Ba2Cu4Sn3Bi (P-4m2), -2% biaxial strain in the (100) plane
functional: PBEsol
remark: doubtful
electronic density of states near the Fermi level (within about 0.2 eV): 0.531 states/eV per atom

C₆H₄BCl₃N₂Se (C2/m), 6 GPa
functional: HSE06+D3(BJ)
CBM effective mass: 2.03 mₑ

PtNb₂S₄Se₂ (C2/m), +2.4% isotropic strain within the (010) plane
functional: r²SCAN+D3(BJ)
volume: 21.0 Å³ per atom

Fe₂WCSn (P4/mmm), -2% isotropic strain within the (001) plane
functional: PET-OMat-S (machine-learned potential)
volume: 12.7 Å³ per atom

Nb₄Mn₄Ru₄Al₃Ga (P4̄3m)
functional: r²SCAN
total magnetic moment per atom: 0.25 μB per atom

AmO₂ (I4₁/amd)
functional: r²SCAN
formation enthalpy: -3.03 eV per atom
measured: AmO2 (fluorite, Fm-3m): formation enthalpy -932 kJ/mol

Rb2CsRuF6 (Fm-3m)
functional: r²SCAN
formation enthalpy: -2.53 eV per atom

PbZnSe2 (C2/m)
functional: PET-MAD-S 1.6 (machine-learned potential)
Hill shear modulus: 20.91 GPa
aggregate Young's modulus Y (VRH): 54.10 GPa
Hill-averaged Poisson ratio: 0.294
longitudinal wave velocity of the polycrystalline aggregate: 3.127 km/s
speed of sound (shear waves, polycrystal): 1.690 km/s
θD^el: 193.6 K

C₈H₁₀N₁₄O₄ (P1̄), -2% isotropic strain within the (001) plane
functional: HSE06+D3
calculated Eg: 3.11 eV

CoOF (P4₁2₁2), 90° spin spiral
functional: HSE06
calculated direct gap Eg,dir: 1.894 eV
highest spin moment of any atom: 1.759 μB
total energy relative to the calculation initialised with parallel magnetic moments: -15.98 meV per Co atom

Ca₂AuO₂I (R3̄m), +0.75% isotropic strain within the (101̄0) plane
functional: LDA
volume: 20.2 Å³ per atom

Nb4W5 (P-3m1)
functional: LDA (VWN)
electronic density of states near the Fermi level (within about 0.2 eV): 0.528 states/eV per atom